Simulation summary

PBE+D3(BJ) run on nickel selenide in #129, two-dimensional crystal, 1L (remark: doubtful) finished: mean distance to the nearest neighbour = 2.332 Å, height between the outermost atoms = 2.695 Å, lattice constant a = 3.807 Å
B3LYP run on ordered Hf0.75Zr0.25O2 in #25, yttrium at the hafnium position (site 1 of 2), substituted fraction x = 1/6 finished: calculated gap between filled and empty levels = 0.000 eV, largest spin moment on one atom = 0.110 μB
LDA run on rutile tin dioxide finished: calculated smallest direct gap = 0.850 eV; vs experiment: band gap 3.5 eV (n-type electrode)
rVV10 run on NbWSe2Te2 in #187, neutral missing selenium atom, relative to the pure elements, supercell of 24 atoms finished: formation energy = 3.53 eV